Simulation summary

- HfZrO4 (space group Pc), F substituting for O neighboring Y substituting for Zr, polar orthorhombic phase, Hf and Zr in alternate (001) planes, charge -1, spin 1/2, on the O site with 1 Hf and 2 Zr at a mean 2.11 Å, about C1 symmetry, nucleus: Zr with 7 O at 2.07 to 2.22 Å, 3.33 Å from the atom with the most spin: PBEsol on HSE06 geometries (remark: hardly checked against measurements for such a metal; this charge is never the stable one; the orbital term is left out, and may be large; the isotropic part lacks core polarization) ⁹¹Zr anisotropic hyperfine coupling constant b (A∥ = a + 2b) -4.47 MHz
- monoclinic ZrO2 (space group P21/c), Nb substituting for Zr neighboring a F interstitial defect, charge -1, spin 1/2, about C1 symmetry, nucleus: Zr with 7 O at 2.04 to 2.30 Å, 3.8 Å from the atom with the most spin: DD-PBE0 on HSE06 geometries (remark: hardly checked against measurements for such a metal; the isotropic part lacks core polarization) ⁹¹Zr anisotropic hyperfine coupling constant b (A∥ = a + 2b) -0.96 MHz
- zircon (ZrSiO4), O vacancy defect neighboring a Si vacancy defect, charge -1, spin 1/2, about C1 symmetry, nucleus: Zr with 8 O at 2.00 to 2.40 Å, 2.15 Å from the atom with the most spin: HSE06 (remark: this charge is never the stable one; the isotropic part lacks core polarization) ⁹¹Zr anisotropic hyperfine coupling constant b (A∥ = a + 2b) -1.99 MHz